Computed values

| crystal | system | method | remark | result |
|---|---|---|---|---|
| gas-phase reaction WCl5 + Si(NH2)4 → W(NH2)Cl4 + SiCl(NH2)3 | second reactant: a molecular model of an amino group; surface modeled: silicon nitride | transition-state theory with Eckart tunneling on r2SCAN-D4//ωB97X-D3(BJ) | not checked against measurements; another of the model's groups binds in the highest saddle, which may lie too low; overstated, as the saddle lies below the reactants; strong spin-orbit coupling is left out | log10(k<sub>∞</sub>/cm³ molecule⁻¹ s⁻¹) at 100 °C -14.6; log10(k<sub>∞</sub>/cm³ molecule⁻¹ s⁻¹) at 200 °C -15.0; log10(k<sub>∞</sub>/cm³ molecule⁻¹ s⁻¹) at 300 °C -15.3; log10(k<sub>∞</sub>/cm³ molecule⁻¹ s⁻¹) at 400 °C -15.5 |
| exchange reaction SnCl<sub>2</sub>(g) + Si<sub>2</sub>H<sub>6</sub>(g) → SnHCl(g) + SiH<sub>3</sub>SiH<sub>2</sub>Cl(g) | - | transition-state theory with Eckart tunneling on PBE0-D3(BJ)//ωB97X-D3(BJ) | not checked against measurements | log10(k<sub>∞</sub>/cm³ molecule⁻¹ s⁻¹) at 100 °C -23.4; log10(k<sub>∞</sub>/cm³ molecule⁻¹ s⁻¹) at 200 °C -21.5; log10(k<sub>∞</sub>/cm³ molecule⁻¹ s⁻¹) at 300 °C -20.3; log10(k<sub>∞</sub>/cm³ molecule⁻¹ s⁻¹) at 400 °C -19.4 |
| the gas-phase oxidative addition Rh(Me-amd)(CO)2 + H2 → RhH2(Me-amd)(CO)2 | Me-amd: N,N'-dimethylacetamidinate | transition-state theory with Eckart tunneling on PW6B95-D3(BJ)//ωB97X-D3(BJ) | the same calculation in ωB97M-V missed its lab check on rates; may be far slower at low pressure | log10(k<sub>∞</sub>/cm³ molecule⁻¹ s⁻¹) at 100 °C -24.6; log10(k<sub>∞</sub>/cm³ molecule⁻¹ s⁻¹) at 200 °C -21.9; log10(k<sub>∞</sub>/cm³ molecule⁻¹ s⁻¹) at 300 °C -20.2; log10(k<sub>∞</sub>/cm³ molecule⁻¹ s⁻¹) at 400 °C -18.9 |
| abstraction reaction AlH(CH<sub>3</sub>)<sub>2</sub> + CH<sub>3</sub> → Al(CH<sub>3</sub>)<sub>2</sub> + CH<sub>4</sub> in the gas phase | - | transition-state theory with Eckart tunneling on ωB97M-V//ωB97X-D3(BJ) | - | log10(k<sub>∞</sub>/cm³ molecule⁻¹ s⁻¹) at 100 °C -14.7; log10(k<sub>∞</sub>/cm³ molecule⁻¹ s⁻¹) at 200 °C -14.4; log10(k<sub>∞</sub>/cm³ molecule⁻¹ s⁻¹) at 300 °C -14.2; log10(k<sub>∞</sub>/cm³ molecule⁻¹ s⁻¹) at 400 °C -14.0 |
| gas-phase abstraction from HfF<sub>4</sub> by atomic hydrogen to form HfF<sub>3</sub> and HF | - | transition-state theory with Eckart tunneling on r2SCAN-D4//ωB97X-D3(BJ) | not checked against measurements; strong spin-orbit coupling is left out | log10(k<sub>∞</sub>/cm³ molecule⁻¹ s⁻¹) at 100 °C -21.3; log10(k<sub>∞</sub>/cm³ molecule⁻¹ s⁻¹) at 200 °C -18.8; log10(k<sub>∞</sub>/cm³ molecule⁻¹ s⁻¹) at 300 °C -17.3; log10(k<sub>∞</sub>/cm³ molecule⁻¹ s⁻¹) at 400 °C -16.1 |
| formation of CoH(NH<sub>2</sub>)(CO)<sub>3</sub> from Co(CO)<sub>3</sub> and NH<sub>3</sub> by gas-phase oxidative addition | - | transition-state theory with Eckart tunneling on PBE0-D3(BJ)//ωB97X-D3(BJ) | the same calculation in ωB97M-V missed its lab check on rates; may be far slower at low pressure | log10(k<sub>∞</sub>/cm³ molecule⁻¹ s⁻¹) at 100 °C -25.7; log10(k<sub>∞</sub>/cm³ molecule⁻¹ s⁻¹) at 200 °C -23.0; log10(k<sub>∞</sub>/cm³ molecule⁻¹ s⁻¹) at 300 °C -21.1; log10(k<sub>∞</sub>/cm³ molecule⁻¹ s⁻¹) at 400 °C -19.8 |
| protolysis reaction TaF<sub>5</sub>(g) + HN(CH<sub>3</sub>)<sub>2</sub>(g) → Ta(N(CH<sub>3</sub>)<sub>2</sub>)F<sub>4</sub>(g) + HF(g) | - | transition-state theory with Eckart tunneling on ωB97M-V//ωB97X-D3(BJ) | this method missed its lab check on rates; the pair may be trapped as a complex | log10(k<sub>∞</sub>/cm³ molecule⁻¹ s⁻¹) at 100 °C -19.6; log10(k<sub>∞</sub>/cm³ molecule⁻¹ s⁻¹) at 200 °C -18.3; log10(k<sub>∞</sub>/cm³ molecule⁻¹ s⁻¹) at 300 °C -17.4; log10(k<sub>∞</sub>/cm³ molecule⁻¹ s⁻¹) at 400 °C -16.7 |
| gas-phase ligand exchange Ru(C2H5)Cp(CO)2 + AlCl3 → Ru(C2H5)Cl(CO)2 + AlCpCl2 | - | transition-state theory with Eckart tunneling on PW6B95-D3(BJ)//ωB97X-D3(BJ) | not checked against measurements; in ωB97M-V at 300 °C it's limited by the products' separation, so only an upper bound | log10(k<sub>∞</sub>/cm³ molecule⁻¹ s⁻¹) at 100 °C -27.1; log10(k<sub>∞</sub>/cm³ molecule⁻¹ s⁻¹) at 200 °C -23.0; log10(k<sub>∞</sub>/cm³ molecule⁻¹ s⁻¹) at 300 °C -20.3; log10(k<sub>∞</sub>/cm³ molecule⁻¹ s⁻¹) at 400 °C -18.8 |
| exchange reaction MoF<sub>6</sub>(g) + BCl<sub>3</sub>(g) → MoClF<sub>5</sub>(g) + BCl<sub>2</sub>F(g) | - | transition-state theory with Eckart tunneling on r2SCAN-D4//ωB97X-D3(BJ) | not checked against measurements | log10(k<sub>∞</sub>/cm³ molecule⁻¹ s⁻¹) at 100 °C -23.3; log10(k<sub>∞</sub>/cm³ molecule⁻¹ s⁻¹) at 200 °C -21.4; log10(k<sub>∞</sub>/cm³ molecule⁻¹ s⁻¹) at 300 °C -20.1; log10(k<sub>∞</sub>/cm³ molecule⁻¹ s⁻¹) at 400 °C -19.2 |
| gas-phase silylation reaction SiHCl<sub>3</sub> + Si<sub>2</sub>Cl<sub>6</sub> → SiHCl<sub>2</sub>SiCl<sub>3</sub> + SiCl<sub>4</sub> | - | transition-state theory with Eckart tunneling on PBE0-D3(BJ)//ωB97X-D3(BJ) | not checked against measurements | log10(k<sub>∞</sub>/cm³ molecule⁻¹ s⁻¹) at 100 °C -54.6; log10(k<sub>∞</sub>/cm³ molecule⁻¹ s⁻¹) at 200 °C -46.3; log10(k<sub>∞</sub>/cm³ molecule⁻¹ s⁻¹) at 300 °C -40.8; log10(k<sub>∞</sub>/cm³ molecule⁻¹ s⁻¹) at 400 °C -37.0 |
| the gas-phase silylation Ga(CH3)3 + Si2H6 → Ga(SiH3)(CH3)2 + SiH3CH3 | - | transition-state theory with Eckart tunneling on ωB97M-V//ωB97X-D3(BJ) | not checked against measurements | log10(k<sub>∞</sub>/cm³ molecule⁻¹ s⁻¹) at 100 °C -34.8; log10(k<sub>∞</sub>/cm³ molecule⁻¹ s⁻¹) at 200 °C -30.5; log10(k<sub>∞</sub>/cm³ molecule⁻¹ s⁻¹) at 300 °C -27.7; log10(k<sub>∞</sub>/cm³ molecule⁻¹ s⁻¹) at 400 °C -25.7 |
| gas-phase reaction MoOF4 + SiH(OSiH3)3 → MoH(O)F3 + SiF(OSiH3)3 | second reactant: a molecular model of a hydride; surface modeled: silica | transition-state theory with Eckart tunneling on PBE0-D3(BJ)//ωB97X-D3(BJ) (ωB97X-V for some structures) | not checked against measurements; part of the path wasn't followed, so the barrier may be higher | log10(k<sub>∞</sub>/cm³ molecule⁻¹ s⁻¹) at 100 °C -24.3; log10(k<sub>∞</sub>/cm³ molecule⁻¹ s⁻¹) at 200 °C -22.5; log10(k<sub>∞</sub>/cm³ molecule⁻¹ s⁻¹) at 300 °C -21.2; log10(k<sub>∞</sub>/cm³ molecule⁻¹ s⁻¹) at 400 °C -20.3 |
| the gas-phase abstraction Pt(MeCp)(CH3)3 + NH2 → Pt(cyclo[C(CH2)CHCHCHCH])(CH3)3 + NH3 | - | transition-state theory with Eckart tunneling on r2SCAN-D4//ωB97X-D3(BJ) | not checked against measurements | log10(k<sub>∞</sub>/cm³ molecule⁻¹ s⁻¹) at 100 °C -13.7; log10(k<sub>∞</sub>/cm³ molecule⁻¹ s⁻¹) at 200 °C -13.7; log10(k<sub>∞</sub>/cm³ molecule⁻¹ s⁻¹) at 300 °C -13.6; log10(k<sub>∞</sub>/cm³ molecule⁻¹ s⁻¹) at 400 °C -13.6 |
| gas-phase reaction Hf(N(CH3)2)4 + cyclo[CH2SiH2CH2SiH2] → Hf(CH2SiH2CH2SiH2N(CH3)2)(N(CH3)2)3 | second reactant: a molecular model of a carbosilane ring of two Si; surface modeled: a low-k organosilicate | transition-state theory with Eckart tunneling on ωB97M-V//ωB97X-D3(BJ) | not checked against measurements; another of the model's groups binds in the highest saddle, which may lie too low | log10(k<sub>∞</sub>/cm³ molecule⁻¹ s⁻¹) at 100 °C -21.0; log10(k<sub>∞</sub>/cm³ molecule⁻¹ s⁻¹) at 200 °C -20.2; log10(k<sub>∞</sub>/cm³ molecule⁻¹ s⁻¹) at 300 °C -19.5; log10(k<sub>∞</sub>/cm³ molecule⁻¹ s⁻¹) at 400 °C -19.1 |
| the gas-phase protolysis WOF4 + HCl → WOClF3 + HF | - | transition-state theory with Eckart tunneling on r2SCAN-D4//ωB97X-D3(BJ) | the same calculation in ωB97M-V missed its lab check on rates | log10(k<sub>∞</sub>/cm³ molecule⁻¹ s⁻¹) at 100 °C -18.9; log10(k<sub>∞</sub>/cm³ molecule⁻¹ s⁻¹) at 200 °C -17.7; log10(k<sub>∞</sub>/cm³ molecule⁻¹ s⁻¹) at 300 °C -16.8; log10(k<sub>∞</sub>/cm³ molecule⁻¹ s⁻¹) at 400 °C -16.2 |
| gas-phase formation of RhHCl₂ and BH₂Cl from RhCl₃ and BH₃ via ligand exchange | - | transition-state theory with Eckart tunneling on CCSD(T)//ωB97X-D3(BJ) | not checked against measurements; in ωB97M-V at 300 °C it's limited by collisions, so only an upper bound; a ground state's spin is unsure; part of the path wasn't followed, so the barrier may be higher; needs a change of spin, so may be far slower; overstated, as the saddle lies below the reactants; its basis overbinds saddles with such heavy atoms, so the barrier is probably too low | log10 of the HPL rate coefficient (cm³ molecule⁻¹ s⁻¹) on the singlet PES at 100 °C -9.2; log10 of the HPL rate coefficient (cm³ molecule⁻¹ s⁻¹) on the singlet PES at 200 °C -9.2; log10 of the HPL rate coefficient (cm³ molecule⁻¹ s⁻¹) on the singlet PES at 300 °C -9.1; log10 of the HPL rate coefficient (cm³ molecule⁻¹ s⁻¹) on the singlet PES at 400 °C -9.1 |
| gas-phase abstraction from MoCl<sub>4</sub> by atomic hydrogen to form MoCl<sub>3</sub> and HCl | - | transition-state theory with Eckart tunneling on PW6B95-D3(BJ)//ωB97X-D3(BJ) | not checked against measurements; overstated, as the saddle lies below the reactants | log10(k<sub>∞</sub>/cm³ molecule⁻¹ s⁻¹) at 100 °C -9.7; log10(k<sub>∞</sub>/cm³ molecule⁻¹ s⁻¹) at 200 °C -9.9; log10(k<sub>∞</sub>/cm³ molecule⁻¹ s⁻¹) at 300 °C -10.0; log10(k<sub>∞</sub>/cm³ molecule⁻¹ s⁻¹) at 400 °C -10.0 |
| the gas-phase protolysis SiH3N(CH3)2 + CH3OH → SiH3OCH3 + HN(CH3)2 | - | transition-state theory with Eckart tunneling on r2SCAN-D4//ωB97X-D3(BJ) | the same calculation in ωB97M-V missed its lab check on rates | log10(k<sub>∞</sub>/cm³ molecule⁻¹ s⁻¹) at 100 °C -20.4; log10(k<sub>∞</sub>/cm³ molecule⁻¹ s⁻¹) at 200 °C -19.3; log10(k<sub>∞</sub>/cm³ molecule⁻¹ s⁻¹) at 300 °C -18.5; log10(k<sub>∞</sub>/cm³ molecule⁻¹ s⁻¹) at 400 °C -17.9 |
| gas-phase protolysis Mo(CH2CHCH2)Cp(CO)2 + HCl → Mo(CH2CHCH2)Cl(CO)2 + CpH | - | transition-state theory with Eckart tunneling on PW6B95-D3(BJ)//ωB97X-D3(BJ) | the same calculation in ωB97M-V missed its lab check on rates | log10(k<sub>∞</sub>/cm³ molecule⁻¹ s⁻¹) at 100 °C -30.3; log10(k<sub>∞</sub>/cm³ molecule⁻¹ s⁻¹) at 200 °C -26.7; log10(k<sub>∞</sub>/cm³ molecule⁻¹ s⁻¹) at 300 °C -24.3; log10(k<sub>∞</sub>/cm³ molecule⁻¹ s⁻¹) at 400 °C -22.6 |
| formation of CoH(NH<sub>2</sub>)(CO)<sub>2</sub>(NO) from Co(CO)<sub>2</sub>(NO) and NH<sub>3</sub> by gas-phase oxidative addition | - | transition-state theory with Eckart tunneling on PBE0-D3(BJ)//ωB97X-D3(BJ) | the same calculation in ωB97M-V missed its lab check on rates; spin-contaminated; may be far slower at low pressure | log10(k<sub>∞</sub>/cm³ molecule⁻¹ s⁻¹) at 100 °C -33.2; log10(k<sub>∞</sub>/cm³ molecule⁻¹ s⁻¹) at 200 °C -29.0; log10(k<sub>∞</sub>/cm³ molecule⁻¹ s⁻¹) at 300 °C -26.2; log10(k<sub>∞</sub>/cm³ molecule⁻¹ s⁻¹) at 400 °C -24.2 |
| gas-phase silylation Cu(acac)2 + SiH4 → Cu(SiH3)(acac) + Hacac | Hacac: acetylacetone (enol), acac: acetylacetonate | transition-state theory with Eckart tunneling on ωB97M-V//ωB97X-D3(BJ) | not checked against measurements | log10(k<sub>∞</sub>/cm³ molecule⁻¹ s⁻¹) at 100 °C -33.6; log10(k<sub>∞</sub>/cm³ molecule⁻¹ s⁻¹) at 200 °C -29.1; log10(k<sub>∞</sub>/cm³ molecule⁻¹ s⁻¹) at 300 °C -26.2; log10(k<sub>∞</sub>/cm³ molecule⁻¹ s⁻¹) at 400 °C -24.1 |
| formation of Pt(SiH<sub>3</sub>)<sub>2</sub>(PF<sub>3</sub>)<sub>3</sub> from Pt(PF<sub>3</sub>)<sub>3</sub> and Si<sub>2</sub>H<sub>6</sub> by gas-phase oxidative addition | - | transition-state theory with Eckart tunneling on r2SCAN-D4//ωB97X-D3(BJ) | the same calculation in ωB97M-V missed its lab check on rates; may be far slower at low pressure | log10(k<sub>∞</sub>/cm³ molecule⁻¹ s⁻¹) at 100 °C -16.6; log10(k<sub>∞</sub>/cm³ molecule⁻¹ s⁻¹) at 200 °C -16.2; log10(k<sub>∞</sub>/cm³ molecule⁻¹ s⁻¹) at 300 °C -15.9; log10(k<sub>∞</sub>/cm³ molecule⁻¹ s⁻¹) at 400 °C -15.7 |
| gas-phase proton-transfer reaction NbBr<sub>5</sub> + HCOOH → Nb(HCOO)Br<sub>4</sub> + HBr | - | transition-state theory with Eckart tunneling on PBE0-D3(BJ)//ωB97X-D3(BJ) | the same calculation in ωB97M-V missed its lab check on rates | log10(k<sub>∞</sub>/cm³ molecule⁻¹ s⁻¹) at 100 °C -16.0; log10(k<sub>∞</sub>/cm³ molecule⁻¹ s⁻¹) at 200 °C -15.6; log10(k<sub>∞</sub>/cm³ molecule⁻¹ s⁻¹) at 300 °C -15.3; log10(k<sub>∞</sub>/cm³ molecule⁻¹ s⁻¹) at 400 °C -15.0 |
| gas-phase protolysis Pt(CH3)3Cp + HCl → Pt(CH3)2CpCl + CH4 | - | transition-state theory with Eckart tunneling on ωB97M-V//ωB97X-D3(BJ) | this method missed its lab check on rates | log10(k<sub>∞</sub>/cm³ molecule⁻¹ s⁻¹) at 100 °C -31.4; log10(k<sub>∞</sub>/cm³ molecule⁻¹ s⁻¹) at 200 °C -27.8; log10(k<sub>∞</sub>/cm³ molecule⁻¹ s⁻¹) at 300 °C -25.4; log10(k<sub>∞</sub>/cm³ molecule⁻¹ s⁻¹) at 400 °C -23.6 |